The (010) surface plane of Cr₂FeSe₄ (No. 12) (d_slab = 5.4 Å) was studied in DFT-PBEsol (remark: doubtful), where its specific surface energy equals 0.6 J m-2.

Measurements on Au (Fm-3m) find a mean surface energy of 1.37 J/m². The (11-20) surface plane of 2H-Au (d_slab = 8.6 Å) was studied in hybrid DFT (HSE06) (remark: doubtful: it includes the strain energy of another functional's geometry), where its specific surface energy equals 0.9 J m-2.

The (10-10) surface plane of AsIn₃P₂ (No. 186) (d_slab = 3.6 Å) was studied in PET-OMat-S (machine-learned potential), where its specific surface energy equals 0.4 J m-2.

The (101) surface plane of GeSb₂Ti₅ (No. 140) (d_slab = 4.6 Å) was studied in DFT-PBEsol, where its specific surface energy equals 1.5 J m-2.

Within DFT (LDA), the (110) surface plane of Cu₅Ta (No. 123) (d_slab = 3.8 Å) (remark: doubtful: it includes the strain energy of another functional's geometry) is found to have a specific surface energy of 2.5 J m-2.

The (10-10) surface of Y6GaSb2 (P-62m) (14.1 Å film) was studied in PET-OMat-S (machine-learned potential), where its specific surface energy equals 0.8 J m-2.

Within DFT-PBEsol, the (100) surface of Na2LiPSe4 (I-4) (14.2 Å film) is found to have a specific surface energy of 0.2 J m-2.

Within r2SCAN+SOC, the (100) surface plane of Nb₂Se (No. 12) (d_slab = 13.9 Å) (remark: doubtful: it includes the strain energy of another functional's geometry) is found to have a specific surface energy of 1.0 J m-2.

Within DFT (r2SCAN), the (110) surface plane of Fe₃Ti₂Zr (No. 123) (d_slab = 6.3 Å) (remark: doubtful) is found to have a specific surface energy of 2.0 J m-2.

Within DFT (r2SCAN), the (100) surface of SrRhZn (P4/nmm) (11.2 Å film) is found to have a specific surface energy of 0.9 J m-2.

Within HSEsol, the (001) surface plane of HgS₂Sn (No. 2) (d_slab = 9.2 Å) (remark: doubtful: it includes the strain energy of another functional's geometry) is found to have a specific surface energy of 0.5 J m-2.

The (001) surface plane of Au₃PdSn₆ (No. 14) (d_slab = 4.8 Å) was studied in DFT-PBEsol, where its specific surface energy equals 0.6 J m-2.

The (11-20) surface of SrFeO6I (P312) (5.2 Å film) was studied in HISS (remark: not the ground state; doubtful: it includes the strain energy of another functional's geometry), where its specific surface energy equals 1.5 J m-2.

The (100) surface plane of La₂RuZn₄ (No. 129) (d_slab = 3.5 Å) was studied in PET-OMat-S (machine-learned potential), where its specific surface energy equals 1.0 J m-2.

Within DFT (r2SCAN), the (101) surface of La5Ga4Al (P4/mmm) (3.6 Å film) is found to have a specific surface energy of 1.1 J m-2.

The (010) surface plane of AuCa₂Pd (No. 11) (d_slab = 4.5 Å) was studied in DFT-PBEsol, where its specific surface energy equals 0.9 J m-2.

Within WC, the (10-10) surface of Al3As2Sb (P63mc) (7.1 Å film) (remark: doubtful: it includes the strain energy of another functional's geometry) is found to have a specific surface energy of 0.6 J m-2.

Within DFT (r2SCAN), the (110) surface of Sr2GeN2 (Cmce) (4.8 Å film) is found to have a specific surface energy of 0.7 J m-2.

The (10-10) surface plane of GaNiZr (No. 189) (d_slab = 11.8 Å) was studied in DFT (r2SCAN), where its specific surface energy equals 2.3 J m-2.

The (010) surface of Mg3Ga2Al (Ibam) (21.3 Å film) was studied in DFT (r2SCAN), where its specific surface energy equals 0.7 J m-2.

The (10-10) surface plane of InScTe₂ (No. 166) (d_slab = 10.8 Å) was studied in hybrid DFT (HSE06) (remark: doubtful: it includes the strain energy of another functional's geometry), where its specific surface energy equals 0.6 J m-2.

Within SevenNet-0 (machine-learned potential), the (11-20) surface plane of Cd₂S₃SeZn₂ (No. 160) (d_slab = 6.0 Å) is found to have a specific surface energy of 0.4 J m-2.

The (001) surface plane of BaF₆Si (No. 225) (d_slab = 12.8 Å) was studied in SevenNet-0 (machine-learned potential), where its specific surface energy equals 0.3 J m-2.

Within TM, the (100) surface of Pt7Ag5 (P2/m) (17.8 Å film) (remark: doubtful: it includes the strain energy of another functional's geometry) is found to have a specific surface energy of 2.1 J m-2.